With PBEsol, we obtain for Ba2Ga3Al4Ge [P-4m2] (+1.5% biaxial strain in the (001) plane) an average volume per atom of 22.5 Å^3/atom.
Calculations on cubic In$_2$BiSe [Fd$\bar{3}$m, No. 227] with HSE06 (remark: doubtful: it includes the strain energy of another functional's geometry) yield an energy relative to the C2/m ordering of 49.43 meV/atom.
Calculations on monoclinic LaAlTiO$_5$ [C2/c, No. 15] with MACE-MPA-0 (machine-learned potential) yield a heat of formation of -3.33 eV per atom.
With mBJ, we obtain for CsKNa2Mg4As4 [I4mm] (remark: doubtful) a harmonic mean of the directional hole effective masses of 0.787 m_0.
With HSE06, we obtain for monoclinic CrAsS$_4$ [C2/m, No. 12] (C2/m (form 2) before relaxation) a net magnetization of 0.47 μB per atom.
With EAM (force field), we obtain for orthorhombic FeCo$_6$Pd [Pmm2, No. 25] a minimum optical phonon frequency ω$_{min}$ at the Γ point (imaginary modes negative) of 77.19 cm-1.
Calculations on cubic Co$_3$Ga [Pm$\bar{3}$m, No. 221] ((001) biaxial strain, ε$_∥$ = +2%, ε$_⊥$ = 0) with WC yield a M$_{orb}$ for the most magnetic atomic species of 0.104 μB.
With HSE06, we obtain for trigonal KIrO$_2$ [P$\bar{3}$m1, No. 164] a density of 8.242 g/cm³, an average nearest-neighbor distance of 2.249 Å, a lattice constant a of 3.207 Å, a unit-cell parameter c of 5.957 Å and an average of the 3 shortest interatomic distances from the O site of 2.086 Å.
Calculations on orthorhombic Pb$_5$Sn$_2$Te$_7$ [Immm, No. 71] with SOGGA yield a computed band gap of 0.38 eV.
With PBEsol, we obtain for tetragonal Ti$_3$Cr$_2$C$_2$N$_3$ [I4mm, No. 107] an average volume per atom of 9.1 Å^3/atom.
Calculations on tetragonal V$_2$Fe [I4/mmm, No. 139] (at the lattice parameters of V$_2$Ru) with rMS-RPBEl (remark: doubtful) yield a net magnetization of 0.06 μB per atom.
Calculations on orthorhombic C$_6$H$_{15}$Cl$_3$CuN$_2$O [Pna2$_1$, No. 33] (at a pressure of 1.5 GPa) with B1WC yield a maximum site-projected spin moment of 0.623 μB.
With r²SCAN, we obtain for monoclinic ordered RbTe$_{0.75}$Se$_{0.25}$ [Pm, No. 6] an average of the 11 shortest interatomic distances from the Rb site of 3.784 Å.
Calculations on tetragonal BAlPSb [P$\bar{4}$m2, No. 115] with LDA yield an average DOS within approximately ±0.2 eV of the Fermi level of 0.144 states/eV per atom.
With PBEsol, we obtain for orthorhombic Zr$_2$CrMnCo$_2$ [Cmcm, No. 63] (remark: doubtful) a net magnetization of 0.16 μB per atom.
With BLYP, we obtain for Ru12Al2Ga [I4/m] a computed band gap of 0.00 eV.
Calculations on MgTiF6 [P-31c] with LDA (remark: doubtful: it includes the strain energy of another functional's geometry) yield a heat of formation of -3.71 eV per atom.
Calculations on orthorhombic Ba$_2$SnTeS$_6$ [Pmn2$_1$, No. 31] with HSE06 yield a computed smallest direct gap of 1.511 eV.
With PBEsol, we obtain for Mn3FeNi4 [I4/mmm] a computed band gap of 0.00 eV.
With r2SCAN+rVV10, we obtain for rhombohedral Cr$_3$W$_3$Ge$_2$ [R32, No. 155] an average DOS within approximately ±0.2 eV of the Fermi level of 0.611 states/eV per atom.
With SOGGA11, we obtain for trigonal SrTlO$_6$I [P312, No. 149] (-1% strain applied along the [1$\bar{1}$00] axis) a computed smallest direct gap of 2.435 eV.
With PBEsol, we obtain for tetragonal CaAl$_2$S$_4$ [I422, No. 97] (under uniaxial strain of +1.6% in the [100] direction, other dimensions fixed) an average electron effective mass of 0.49 m_0.
Calculations on trigonal ordered Mg$_{0.5}$Cd$_{0.5}$S [P3m1, No. 156] ((10$\bar{1}$0) biaxial strain, ε$_∥$ = +2%, ε$_⊥$ = 0) with PBEsol yield an average electron effective mass of 0.18 m_0.
With MACE-MPA-0 (machine-learned potential), we obtain for rhombohedral MoPt$_4$ [R$\bar{3}$m, No. 166] a B$_0$ of 252 GPa.